First-principles data

AsSc2 [P-62m], neutral carbon interstitial defect (C_i), 27-atom cell, Sc-rich / PET-OMat-S (machine-learned potential) / ΔEf: 0.59 eV
As3GaIn5P3 [Cm], neutral indium vacancy (VIn) (site 4 of 5), 36-atom cell, from the pure elements / vdW-DF-C09 (remark: doubtful: it includes the strain energy of another functional's geometry) / ΔEf: 3.64 eV
ordered Mg0.5Cd0.5S [P3m1], neutral magnesium vacancy (VMg) (site 2 of 3), 48-atom cell, from the pure elements / PBEsol / ΔEf: 5.89 eV
ordered InP0.5As0.5 [Cm], neutral indium vacancy (VIn) (site 2 of 8), 32-atom cell, from the pure elements / PET-OMAD-S (machine-learned potential) / ΔEf: 3.85 eV